Simulation summary

Calculations on tetragonal Hg₂MnAs₂O₉ (I4cm, tetragonal) with PBE+U yield a total magnetic moment per atom of 0.2 μ_B/atom. With SevenNet-0 (machine-learned potential), we obtain for trigonal HgMnSe₂ (P3m1, trigonal) a cell volume per atom of 28 Å³ per atom. Measurements on GaP0.5As0.5 (alloy, F-43m) find a smallest direct gap of 2.04 eV (polycrystal, 1e+17 carriers per cm³, 300 K, electroreflectance). With hybrid DFT (HSE06), we obtain for CuPt-ordered Ga₂PAs (R3m, rhombohedral) (uniaxial strain ε = +1.6% along [0001]) a computed lowest direct band-gap energy E_dir of 1.503 eV. Calculations on tetragonal Hf₄Ti₂SiGeO₁₆ (P4̄m2, tetragonal) with DFT-PBEsol yield a cell volume per atom of 12 Å³ per atom. With HSEsol, we obtain for Tl4V2O7 (P-3m1) a computed lowest direct band-gap energy E_dir of 3.441 eV. With optB88-vdW, we obtain for trigonal InAl₃N₃As (P3m1, trigonal) (same cell size and shape as InGa₃N₃As) (remark: doubtful: the k-mesh, or the interpolation on it, may be too coarse) a DOS within ~0.2 eV of EF of 0.119 states/eV per atom. With TPSS, we obtain for hexagonal HfMoN₂ (P6̄m2, hexagonal) (remark: doubtful: it includes the strain energy of another functional's geometry) a formation enthalpy of -0.9 eV/atom. Calculations on rhombohedral WNb₂Mo₃Co₇ (R3m, rhombohedral) with DFT-PBEsol yield a DOS within ~0.4 eV of EF of 1.175 states/eV per atom, a spin polarization near the Fermi level of -5.92 % and a maximum local spin moment of 0.977 μ_B.